At the PET-MAD-S 1.6 (machine-learned potential) level, orthorhombic CsLi₂F₃ (space group Immm) shows a volume of 13.4 Å³ per atom.

At the MACE-MPA-0 (machine-learned potential) level, Ni2Pt2Al (space group C2/m) shows a shear modulus (Hill average) of 61.44 GPa, a Young's modulus (Hill average) of 166.8 GPa, a Poisson's ratio (Hill average) of 0.357, a longitudinal speed of sound in a polycrystal of 4.561 km/s, a transverse speed of sound in a polycrystal of 2.151 km/s and an elastic Debye temperature of 303.6 K.

At the DFT (PBEsol) level, tetragonal NaLiCuPS₄ (space group I4̄) (-0.8% biaxial strain in the (001) plane) (remark: without LO-TO splitting) shows a highest zone-center phonon of 517 cm⁻¹.

At the PET-MAD-S 1.6 (machine-learned potential) level, hexagonal Nb₅Zn (space group P6̄2m) shows an elastic constant C11 of -897.9 GPa, an elastic constant C12 of 1216 GPa, an elastic constant C13 of 97.49 GPa, an elastic constant C33 of 215.4 GPa and an elastic constant C44 of 17.05 GPa.

At the r2SCAN meta-GGA level, triclinic Na₂LiInBr₂Cl₄ (space group P1) (+1.6% uniaxial strain along [100], other dimensions held) shows an energy relative to the unstrained cell of 0.769 meV/atom and a uniaxial stress, positive in tension of 0.573 GPa.

At the r2SCAN meta-GGA level, MgY2In (space group Fm-3m) shows a density of 4.955 g/cm³, a mean distance to the nearest neighbour of 3.255 Å, a lattice constant a of 7.517 Å and a mean distance from the Y site to its 8 nearest neighbours of 3.255 Å.

At the HSE03 level, cubic NbCo₂Cu (space group Fm3̄m) (remark: doubtful: a missing or small moment may come from starting with too little spin, or none) shows a density of states within about 0.2 eV of the Fermi level of 0.199 states/eV per atom, a mean Fermi velocity of 3.638 10⁵ m/s, a shear modulus (Hill average) of 83.15 GPa, a Young's modulus (Hill average) of 222.2 GPa, an elastic constant C11 of 278.6 GPa and an elastic constant C12 of 199.7 GPa.

According to TPSSh, rhombohedral K₂PbSe₂O₈ (space group R3̄m) has a theoretical smallest direct gap of 5.294 eV.

According to r2SCAN meta-GGA, Ba4BiTe2Br (space group I4/mmm) has a hole mass (harmonic mean over directions) of 0.372 m_e.

At the r2SCAN meta-GGA level, Ca2Si3GeO10 (space group P-1) shows a lowest optical phonon at the zone centre (negative if imaginary) of 106.8 cm⁻¹, a mean electronic relative permittivity of 3.177 and a long-wavelength refractive index (mean over directions) of 1.782.

At the DFT (PBEsol) level, monoclinic YScGe₂O₇ (space group C2) (-2.4% biaxial strain in the (001) plane) (remark: without LO-TO splitting) shows a highest zone-center phonon of 906 cm⁻¹.

At the AM05 level, triclinic BaAu₂HfSe₃S (space group P1) (on the lattice of BaAg2HfSe3S) shows a theoretical band gap of 0.58 eV.

According to HSEsol, TiPdAu (space group I4mm) (-0.5% biaxial strain in the (110) plane) has a volume of 15.3 Å³ per atom.

According to HSE06 hybrid DFT, monoclinic ScAg₃As₂O₈ (space group C2/m) (at 2 GPa) has a longest distance from Sc to its first shell of neighbours of 2.107 Å and a change in volume of -2.096 %.

At the r2SCAN meta-GGA level, orthorhombic Ru₂CuPtO₈ (space group Immm) (-0.5% biaxial strain in the (100) plane) shows a longest distance from O to its first shell of neighbours of 2.025 Å and a strain normal to the (100) plane of 0.433 %.

At the HSE06 hybrid DFT level, rhombohedral Ba₂AgAs (space group R3̄m) shows a bulk modulus of 19 GPa.

At the HSE06 hybrid DFT level, tetragonal PtS (space group P4₂/m) (-4.5% uniaxial strain along [110], other dimensions held) shows a theoretical band gap of 1.24 eV. In experiments on unstrained PtS (P42/mmc), the optical gap is 0.8 eV (300 K, direct).

According to HSE06 hybrid DFT, hexagonal CoCrN₂ (space group P6₃mc) (remark: doubtful: a missing or small moment may come from starting with too little spin, or none) has a formation energy of 0.35 eV per atom.

According to DFT-LDA, hexagonal ZrNi₂In (space group P6₃/mmc) has a formation energy of -0.47 eV per atom.

At the DFT-LDA level, orthorhombic P₂O (space group Pnma) shows a volume of 14.1 Å³ per atom.

According to DFT (PBEsol), zinc-blende MgSe (-2.25% biaxial strain in the (110) plane) has an energy relative to the unstrained cell of 6.049 meV/atom and a mean in-plane stress, positive in tension of -1.590 GPa.

At the TASK level, monoclinic Sr₂PtTeO₆ (space group C2/m) shows an electron effective mass of 2.06 electron masses.

According to PET-MAD-S 1.6 (machine-learned potential), tetragonal NaMg₂AlTe₄ (space group I4̄2m) has an elastic constant C44 of 17.03 GPa, a Poisson's ratio (Hill average) of 0.342, a longitudinal speed of sound in a polycrystal of 3.550 km/s, a transverse speed of sound in a polycrystal of 1.742 km/s and an elastic Debye temperature of 179.8 K.

According to PET-OMat-S (machine-learned potential), orthorhombic Ta₃Mo₅ (space group Amm2) has a bulk modulus of 229 GPa.